First-principles data

Q: What does HISS + transition-state theory with a kT/h prefactor give for a normal C-O bond close to the 4H-SiC(1-100)/SiO$_{2}$ interface (0.4 Å into the amorphous SiO2 from interface 1, total charge 0, reaction: C-O + H2 → C-H + H-O) (remark: one path at one site in one model; may include a change elsewhere in the stack; not checked against measurements)?
A: The log₁₀ of the forward reaction rate (s⁻¹) including zero-point energy at 125 °C is -22.6, the log₁₀ of the forward reaction rate (s⁻¹) including zero-point energy at 400 °C is -7.9, the log10 of the backward rate constant in s⁻¹, including ZPE correction, at 125 °C is -41.2 and the log10 of the backward rate constant in s⁻¹, including ZPE correction, at 400 °C is -18.9.

Q: What does HISS + transition-state theory with a kT/h prefactor give for a Si dangling bond (backed by three Si, a centre of the Pb family) near the interface of interface model 2 of SiO$_{2}$ on Si(001) (1.1 Å into the Si from interface 1, total charge -1, reaction: Si-H → H in one of that atom's back bonds) (remark: one path at one site in one model; a carrier stays in the bands, so the reacting atoms have another charge; the same calculation in HSE06 missed its lab check)?
A: The log₁₀ of the forward reaction rate (s⁻¹) including zero-point energy at 125 °C is -10.3, the log₁₀ of the forward reaction rate (s⁻¹) including zero-point energy at 400 °C is -0.6, the log10 of the backward rate constant in s⁻¹, including ZPE correction, at 125 °C is 9.3 and the log10 of the backward rate constant in s⁻¹, including ZPE correction, at 400 °C is 11.0.

Task: estimate the r2SCAN+rVV10 + transition-state theory with a kT/h prefactor result for oxygen vacancy near the Si$_{4}$O$_{5}$N$_{2}$/Si(001) interface (1.9 Å into the amorphous Si4O5N2 from interface 1, total charge 0, reaction: Si-Si + HF → Si-F + H-Si) (remark: one path at one site in one model; not checked against measurements).
Answer: log₁₀ of the forward reaction rate (s⁻¹) including zero-point energy at 125 °C 6.5, log₁₀ of the forward reaction rate (s⁻¹) including zero-point energy at 400 °C 9.4, log10 of the backward rate constant in s⁻¹, including ZPE correction, at 125 °C -13.5 and log10 of the backward rate constant in s⁻¹, including ZPE correction, at 400 °C -2.5

Task: estimate the HSE06 + transition-state theory with a kT/h prefactor result for oxygen vacancy (V_O) close to the interface between amorphous HfO$_{2}$ and amorphous SiO$_{2}$ (model 2) (2.6 Å into the amorphous HfO2 from interface 1, total charge 0, reaction: the O vacancy + H2 → 2 H on its cations) (remark: one path at one site in one model; not checked against measurements).
Answer: log₁₀ of the forward reaction rate (s⁻¹) including zero-point energy at 125 °C 5.8 and log₁₀ of the forward reaction rate (s⁻¹) including zero-point energy at 400 °C 9.0

Q: What does r2SCAN+rVV10 + transition-state theory with a kT/h prefactor give for a Si₂Ge≡Si• centre near the interface of SiO$_{2}$ on Si$_{0.5}$Ge$_{0.5}$(001) pseudomorphically strained to Si (0.8 Å into the Si0.5Ge0.5 from interface 2, total charge 0, reaction: Si-H + H′2 → Si-H′ + HH′) (remark: one path at one site in one model; the same calculation in HSE06 missed its lab check)?
A: The log₁₀ of the forward reaction rate (s⁻¹) including zero-point energy at 125 °C is -16.2, the log₁₀ of the forward reaction rate (s⁻¹) including zero-point energy at 400 °C is -4.1, the log10 of the backward rate constant in s⁻¹, including ZPE correction, at 125 °C is -11.1 and the log10 of the backward rate constant in s⁻¹, including ZPE correction, at 400 °C is -1.0.

Q: What does RPBE + transition-state theory with a kT/h prefactor give for V_O near the interface of amorphous SiO$_{2}$ deposited on monolayer MoS$_{2}$ (4.5 Å into the amorphous SiO2 from interface 1, total charge 0, reaction: Si-Si + H2 → Si-H + H-Si) (remark: one path at one site in one model; may include a change elsewhere in the stack; not checked against measurements)?
A: The log₁₀ of the forward reaction rate (s⁻¹) including zero-point energy at 125 °C is -23.6, the log₁₀ of the forward reaction rate (s⁻¹) including zero-point energy at 400 °C is -8.4, the log10 of the backward rate constant in s⁻¹, including ZPE correction, at 125 °C is -21.2 and the log10 of the backward rate constant in s⁻¹, including ZPE correction, at 400 °C is -7.0.

Task: estimate the HSE06 + transition-state theory with a kT/h prefactor result for a Si dangling bond (backed by two Si and one O) near the interface of HfO2/SiO2 on Si(001) (model 2) (0.5 Å into the Si from interface 1, the upper (001) face of Si against SiO2, total charge 0, reaction: Si• + H2O → Si-OH + H) (remark: one path at one site in one model; the released atom ends up bonded, not free; not checked against measurements).
Answer: log₁₀ of the forward reaction rate (s⁻¹) including zero-point energy at 125 °C 10.0, log₁₀ of the forward reaction rate (s⁻¹) including zero-point energy at 400 °C 11.4, log10 of the backward rate constant in s⁻¹, including ZPE correction, at 125 °C -12.0 and log10 of the backward rate constant in s⁻¹, including ZPE correction, at 400 °C -1.6

Q: What does HISS + transition-state theory with a kT/h prefactor give for an O vacancy near the interface of amorphous Al2O3 on amorphous SiO2 (5.2 Å into the amorphous Al2O3 from interface 1, total charge +2, reaction: H in the O vacancy + H on a nearby anion → the vacancy + H2) (remark: one path at one site in one model; an end point may not be fully relaxed; may include a change elsewhere in the stack; not checked against measurements)?
A: The log₁₀ of the forward reaction rate (s⁻¹) including zero-point energy at 125 °C is 6.4 and the log₁₀ of the forward reaction rate (s⁻¹) including zero-point energy at 400 °C is 9.3.

Q: What does RPBE + transition-state theory with a kT/h prefactor give for an ordinary near-interfacial Ge-Ge bond in atomistic model 2 of GeO$_{2}$ on a Ge(001) substrate (0.0 Å into the Ge from interface 1, total charge 0, reaction: Ge-Ge + H2O → Ge-OH + H-Ge) (remark: one path at one site in one model; the bonds that change differ from those named; not checked against measurements)?
A: The log₁₀ of the forward reaction rate (s⁻¹) including zero-point energy at 125 °C is -5.4, the log₁₀ of the forward reaction rate (s⁻¹) including zero-point energy at 400 °C is 2.3, the log10 of the backward rate constant in s⁻¹, including ZPE correction, at 125 °C is 2.0 and the log10 of the backward rate constant in s⁻¹, including ZPE correction, at 400 °C is 6.7.